| Compound | Space group | System | Functional | Result | measured |
|---|---|---|---|---|---|
| BaSrTi2O6 | P4/mmm | P4/mmm order with 33% unlike pairs | DFT-PBEsol | density 5.655 g/cm³; mean distance to the nearest neighbour 2.121 Å | - |
| Ni8CN | Fm-3m | - | DFT-PBE | density 7.906 g/cm³; mean distance to the nearest neighbour 2.019 Å; lattice constant a 7.467 Å; mean distance from the Ni site to its first shell of neighbours 2.382 Å | - |
| Pb2OF2 | Cmmm | - | DFT-r2SCAN | density 8.741 g/cm³; mean distance to the nearest neighbour 2.476 Å; lattice constant a 4.057 Å; lattice constant b 13.59 Å; lattice constant c 3.229 Å; mean distance from the Pb site to its 6 nearest neighbours 2.548 Å | Pb2OF2 (phase not stated): density 8.16 g/cm³ (tetragonal) |
| indium(II) sulfide | P6_3/mmc | - | PBE+D3(BJ) | density 4.627 g/cm³; mean distance to the nearest neighbour 2.533 Å; lattice constant a 3.878 Å; lattice constant c 16.19 Å; mean distance from the S site to its 3 nearest neighbours 2.533 Å | InS (orthorhombic, Pnnm): density 5.2 g/cm³ (298 K) |